When the reaction N2H4* → 2 NH2* on Ir(211) precovered with 9.1 NH per nm² (1.09 nm² cell) is calculated with harmonic transition-state theory on RPBE//rev-vdW-DF2 (remark: the layer rearranges into a higher form than its reference, and a lower one may exist; the barrier may be too high, as the path starts above the reactants' lowest state; the saddle has no imaginary mode on a rigid slab; the barrier may be too low, as DFT didn't follow the whole path), the log10 of the backward rate constant in site⁻¹ s⁻¹ at 300 °C and unit coverages is -3.5.
We ran harmonic transition-state theory on RPBE//rev-vdW-DF2 on the formation of Al(CH3CH(CH2)CH3)3Cl* and RuCl3* from Al(CH3CH(CH2)CH3)3* and RuCl4* on the Al termination of RuAl(100) (remark: a bond is so stretched that an adsorbate may be little more than its pieces; further bonds break past the saddle) and found that its log10 of the backward rate constant in site⁻¹ s⁻¹ at 300 °C and unit coverages is -0.6.
We ran harmonic transition-state theory on RPBE//rev-vdW-DF2 on *WF6 + *Al → *WF5 + *AlF on W(110) (remark: the saddle is only one stage's, and another may be higher; DFT didn't follow the whole path) and found that its log10 of the backward rate constant in site⁻¹ s⁻¹ at 300 °C and unit coverages is -10.3.
When the reaction Co(EtCp)2* → Co(cyclo[C(CHCH3)CHCHCHCH])(EtCp)* + H* on Co(0001) is calculated with harmonic transition-state theory on RPBE//rev-vdW-DF2 (remark: an adsorbate's ring lies on the surface, and has nearly left its metal), the log10 of the backward rate constant in site⁻¹ s⁻¹ at 300 °C and unit coverages is 10.6.